formula, system, functional, remark, mean net Bader charge on the cations of cation layer 1 [e], mean net Bader charge on the cations of cation layer 2 [e], mean net Bader charge on the cations of cation layer 3 [e], mean net Bader charge on the cations of cation layer 4 [e], mean net Bader charge on the cations of cation layer 5 [e], mean net Bader charge on the cations of cation layer 6 [e]
tetragonal P4mm KNbO3(001) slab between two VN(001) contacts held at the same potential, "16 cation planes thick, ending in NbO2 below and KO above, rock-salt VN strained to fit the film, started as one domain, polarized toward the top interface, polarity named as it started, planes counted from the interface that the polarization points away from", r2SCAN+rVV10, "not checked against measurements; the film split into two opposed domains, so its polarization and field are only means", 2.69, 0.83, 2.80, 0.83, 2.81, 0.83
(001)-oriented polar orthorhombic Hf0.5Zr0.5O2 (space group Pca2_1) between short-circuited oxygen-terminated IrO2(100) electrodes, "8 cation planes thick, ordered alloy, rutile IrO2 strained to fit the film, abrupt single-domain model, polarization counted from cubic fluorite, with 1/2 N added for each outermost cation at its top interface, polarized away from the top interface, planes counted from the interface that the polarization points away from", r2SCAN+rVV10, not checked against measurements; an electrode reconstructed, 2.62, 2.67, 2.67, 2.67, 2.67, 2.67
wurtzite Al0.86Sc0.14N(0001) capacitor with short-circuited Ta(111) electrodes, "8 cation planes thick, ordered alloy with zigzag chains of the rarer cation, bcc Ta strained to fit the film, abrupt single-domain model, planes counted from the interface that the polarization points away from", r2SCAN+rVV10, not checked against measurements; an electrode reconstructed, 2.31, 2.32, 2.32, 2.32, 2.32, 2.32